RPBE//rev-vdW-DF2 gives the dissociation of adsorbed CH2CHCH2 into adsorbed CH2CCH2 and H on Ir(211) an activation energy from the adsorbed reactant of 0.81 eV.

optB88-vdW//rev-vdW-DF2 gives the dissociation of adsorbed CH3CHC into adsorbed CH2CHC and H on Co(0001) (remark: the same calculation in rev-vdW-DF2 missed its lab check) an activation energy from the adsorbed reactant of 0.95 eV.

r²SCAN+rVV10//rev-vdW-DF2 gives the reaction SiI* → I* + Si* on Si-terminated IrSi(011) (axes b < a < c) (remark: the same calculation in rev-vdW-DF2 missed its lab check; an adsorbate has partly split) an activation energy from the adsorbed reactant of 0.06 eV.

RPBE//rev-vdW-DF2 gives the decomposition of adsorbed Al(N(CH3)2)(C2H5) to adsorbed Al(C2H5) and N(CH3)2 on aluminum-terminated Al3Ti(110) an activation energy from the adsorbed reactant of 0.69 eV.

RPBE//rev-vdW-DF2 predicts that the CHCO* fragmentation step giving CH* + CO* on an Rh(211) slab has an activation energy from the adsorbed reactant of 0.30 eV.

r²SCAN+rVV10//rev-vdW-DF2 predicts that the dissociation of adsorbed CH3N(C)CH3 into adsorbed CH3N(C)CH2 and H on Ru(0001) (remark: the same calculation in rev-vdW-DF2 missed its lab check) has an activation energy from the adsorbed reactant of 0.83 eV.

rev-vdW-DF2 predicts that the carbon-depositing step CNH* → NH* + C* on mixed aluminum/rhodium-terminated RhAl(110) (remark: this method missed its lab check) has an activation energy from the adsorbed reactant of 1.89 eV.

r²SCAN+rVV10//rev-vdW-DF2 gives the reaction C2H5* → CH3* + CH2* on Sc/Si-terminated ScSi(010) (axes c < a < b) (remark: the same calculation in rev-vdW-DF2 missed its lab check) an activation energy from the adsorbed reactant of 2.19 eV.